{"formula": "InGaZnO₄ in the amorphous state", "case": "O atom (bonded to 1 In, 1 Ga and 1 Zn; 2.89 Å from the defect) at interstitial H (charge +1; as a hydroxyl; nearest metals Ga at 2.3 Å, Ga at 2.4 Å, Zn at 2.6 Å, Zn at 2.6 Å and Ga at 2.9 Å)", "xc": "LAK on r²SCAN geometries", "remark": "such values missed their lab check; a learned potential made the glass", "quadrupole coupling C_Q of ¹⁷O [MHz]": 4.46}